Within rev-vdW-DF2, BaHfS3 [Pm-3m] is found to have a calculated widest gap near the Fermi level of 0.707 eV and a calculated gap between filled and empty levels of 0.707 eV. Within GGA-PBEsol, the (101) surface of KInTe$_2$ (potassium indium telluride) [I4/mcm, #140] (8.3 Å film) is found to have an ionization potential of 4.72 eV. The (11-20) surface of TaPbSe$_2$ (tantalum lead selenide) [P-6m2, #187] (3.5 Å film) was studied in r²SCAN, where its work function equals 4.52 eV. A neutral Cd vacancy in CdInGaO4 [Imma] (28-atom cell) was studied in GGA-PBEsol, where its net spin moment of the cell equals 2 μB and its largest spin moment on one atom equals 0.527 μB. A neutral In vacancy (next to 4 P) in In3Ga2P3As2 [Cm] (30-atom cell) was studied in HSE06, where its net spin moment of the cell equals 1 μB and its largest spin moment on one atom equals 0.285 μB. Within LDA, an oxygen-on-carbon substitution (next to 2 Hf, 2 Nb and 2 Ta) in HfTaNb$_2$C$_4$ (hafnium tantalum niobium carbide) [Cmmm, #65] (25% O) is found to have a density of states within about 0.4 eV of the Fermi level of 0.293 states/eV per atom. Within GGA-PBEsol, SnGeCSi5 [Cm] is found to have a formation energy of 0.27 eV/atom. The (100) surface of MgHg2Te3 [I-4m2] (4.6 Å film) was studied in GGA-PBEsol, where its surface energy equals 0.20 J/m2. Within B3LYP, a neutral aluminum-on-scandium antisite defect in ScGa$_2$AlO$_6$ (scandium gallium aluminum oxide) [R3, #146] (40-atom cell) is found to have a calculated widest gap near the Fermi level of 5.975 eV and a calculated gap between filled and empty levels of 5.975 eV. Within GGA-PBEsol, the (001) surface of KH [Fm-3m] (16.8 Å film) (remark: doubtful: the cell, or its vacuum, may be too small for this result) is found to have a calculated smallest direct gap of 3.361 eV. The (100) surface of Mg$_5$CdO$_6$ (magnesium cadmium oxide) [C2/m, #12] (13.9 Å film) was studied in GGA-PBE, where its ionization potential equals 4.42 eV. PtNiGeSi(100) [Pmn2$_1$, #31] (7.0 Å film) was studied in PET-OMat-S (machine-learned potential), where its surface energy equals 1.27 J/m2. Within LDA, a neutral silicon vacancy (site 2 of 2) in α-silicon nitride (28-atom cell, N-rich) (remark: doubtful: it includes the strain energy of another functional's geometry) is found to have a formation energy of 8.73 eV. The (100) surface of AgAl$_4$ intermetallic [C2/m, #12] (8.2 Å film) was studied in GGA-PBEsol, where its surface energy equals 1.01 J/m2. Within LDA, the (110) surface of DyLaCdZn [F-43m] (5.2 Å film) is found to have a work function of 3.38 eV. GaAl$_2$AsSb$_2$ [P3m1, #156] was studied in PBE+D3 (remark: doubtful: it includes the strain energy of another functional's geometry), where its formation energy equals -0.22 eV/atom.